DFT results

surface reaction HCOOH* → HCO* + OH* on the (110) facet of Mo precovered with 2.3 acac nm⁻², 1.75 nm² cell, acac: acetylacetonate by rev-vdW-DF2 (remark: the layer has a lower arrangement that the search missed) → r(C···O) of the scissile bond in the transition structure 1.78 angstrom, ν_imag of the transition state (magnitude, slab frozen) 364 1/cm, net Bader charge of the adsorbate at the transition state -1.08 e, zero-point energy correction to the forward activation energy -0.07 eV